compound; system; theory; remark; Arrhenius activation energy of the surface reaction starting from the adsorbed state at 250 °C [eV]; log10(k/s⁻¹) from the adsorbed state at 250 °C; log10 of the reactive sticking coefficient at 250 °C
amorphous SiO2 with 4.1 OH/nm²; "reaction [C6H4N3]* + Ru(tmm)(CO)3 → [C6H4N3]Ru(tmm)(CO)2* + CO (Ru(tmm)(CO)3 = tricarbonyl(trimethylenemethane)ruthenium) at a full inhibitor layer of benzotriazole (bound by benzotriazole + OH* → C6H4N3* + H2O; 2.1 per nm²), 1.45 nm² cell, gas at 10 Pa"; transition-state theory on rev-vdW-DF2//r2SCAN+rVV10; "not checked against measurements; from a constrained structure, not a true saddle; one patch of a glass that a learned potential made; the slab has a lower form; the true top may be higher; with estimated vibrations"; 1.15; 0.8; -11.0